Calculated properties

Pd2Ag7Cu3Sn4 (Pm, no. 6), ε_[001] = -1.2%, uniaxial by PET-OMat-S (machine-learned potential) -> strain energy E_s 0.416 meV atom⁻¹, uniaxial stress (tension positive) -0.624 GPa
GeSiN2O (P21, no. 4), (001)-plane biaxial strain: -1.2% by DFT (LDA) -> strain energy E_s 3.008 meV atom⁻¹, direction-averaged in-plane stress σ_ip (positive for tension) -2.975 GPa
CaMgF4 (Cmmm, no. 65), ε_[100] = +3.6%, uniaxial by MACE-MPA-0 (machine-learned potential) -> strain energy E_s 7.224 meV atom⁻¹, uniaxial stress (tension positive) 4.533 GPa
CoNi6Cu (P4/mmm, no. 123), +1.6% axial strain along [001] at fixed cross-section by MACE-MPA-0 (machine-learned potential) -> strain energy E_s 2.339 meV atom⁻¹, uniaxial stress (tension positive) 4.181 GPa